Simulation summary

At the r2SCAN+rVV10 level, anti-K2NiF4-type Bi2Ca4O shows a shear modulus of elasticity of 34.7 GPa and a Young modulus of 85 GPa. According to r2SCAN, the Fe-Pd compound Fe3Pd4 [C2/m] has a shear modulus of elasticity of 50 GPa and a Young modulus of 138 GPa.